Simulation summary

## BSb (F-43m), carriers: electrons
a model fitted to full electron-phonon transport (PBEsol, on bands fitted to HSE06's, with spin-orbit coupling) results
maximum n-type power factor (direction-averaged, from a model fitted to full matrix elements): 64 μW/(cm K²)

## tetragonal InZn2AgSe4 (I-42m), carriers: electrons
a model fitted to full electron-phonon transport (PBEsol, on bands fitted to HSE06's) results
maximum n-type power factor (direction-averaged, from a model fitted to full matrix elements): 8.3 μW/(cm K²)

## orthorhombic BeZn2Se3 (Cmc21), carriers: electrons
a model fitted to full electron-phonon transport (PBEsol, on bands fitted to HSE06's) results
maximum n-type power factor (direction-averaged, from a model fitted to full matrix elements): 5.8 μW/(cm K²)

## hexagonal RhRbTe2 (P63/mmc)
a model fitted to full electron-phonon transport (PBEsol, on bands fitted to HSE06's, with spin-orbit coupling) results
maximum n-type power factor (direction-averaged, from a model fitted to full matrix elements): 72 μW/(cm K²)

## hexagonal tungsten sulfoselenide (WSeS) (P-6m2), carriers: electrons
a model fitted to full electron-phonon transport (PBEsol, on bands fitted to HSE06's, with spin-orbit coupling) results
maximum n-type power factor (direction-averaged, from a model fitted to full matrix elements): 45 μW/(cm K²)

## tetragonal PtNa2H4 (I4/mmm), carriers: electrons
a model fitted to full electron-phonon transport (PBEsol, on bands fitted to HSE06's, with spin-orbit coupling) results
maximum n-type power factor (direction-averaged, from a model fitted to full matrix elements): 2.8 μW/(cm K²)

## CuAlS2 (Pmc21), carriers: electrons
a model fitted to full electron-phonon transport (PBEsol, on bands fitted to HSE06's) results
maximum n-type power factor (direction-averaged, from a model fitted to full matrix elements): 8.5 μW/(cm K²)

## rutile-type silica, carriers: electrons
a model fitted to full electron-phonon transport (PBEsol, on bands fitted to HSE06's) results
maximum n-type power factor (direction-averaged, from a model fitted to full matrix elements): 13 μW/(cm K²)